First-principles data

Task: estimate the DFT (r2SCAN) result for T2-phase NaNbO3.
Answer: number of 4d electrons per niobium atom in filled states 2.5, centre of gravity of the occupied Nb 4d states with respect to the top of the valence band -3.81 eV, number of 2p electrons per oxygen atom in filled states 4.9 and centre of gravity of the occupied O 2p states with respect to the top of the valence band -2.31 eV

Q: What does DFT (r2SCAN) give for Ba2PtRhN2 [Pmmm]?
A: The number of 5p electrons per barium atom in filled states is 6.0, the centroid of the occupied Ba 5p PDOS (EF = 0) is -13.14 eV, the number of 5d electrons per platinum atom in filled states is 8.5, the centroid of the occupied Pt 5d PDOS (EF = 0) is -3.65 eV, the number of 4d electrons per rhodium atom in filled states is 8.0 and the centroid of the occupied Rh 4d PDOS (EF = 0) is -2.24 eV.